Calculated properties

Task: estimate the rev-vdW-DF2 result for the band of the Si-H stretch of SiH bonded to three Si (one mode per cell) at the reacting site after the step SiH3CH3(g) → SiH2CH3* + H* (at the two atoms of one dimer (bare Si and bare Si)) on bare Si(001) slab with the (2×1) reconstruction (cell area 2.4 nm²) (remark: not checked against measurements; the product may have lower forms).
Answer: infrared intensity (per cell, field normal to the surface) 11 km/mol

Q: What does PBEsol give for the band of the O-H stretch of hydrogen-bonded OH bonded to Si (one mode per cell) at the reacting site after the step O-H* + O-SiCl3* → (O)2SiCl2* + HCl (earlier: SiCl4 binds at O-H and loses Cl as HCl) on SiO2 (amorphous, surface OH: 4.1 nm⁻²) (cell area 1.5 nm²) (remark: not checked against measurements; one small patch, and a learned potential made the glass; the product may have lower forms)?
A: The infrared intensity (per cell, field normal to the surface) is 7.0 km/mol.